DFT results

With DFT-PBEsol, we obtain for magnesium tin nitride (P3m1, No. 156) (at 12 GPa) a volume of 12.9 Å³ per atom.
Calculations on sodium lanthanum titanate (P4/mmm, No. 123) (+2% biaxial strain in the (110) plane) with PET-OMat-S+D3(BJ) (machine-learned potential) yield an elastic strain energy of 9.709 meV per atom and a mean in-plane stress (negative in compression) of 6.459 GPa.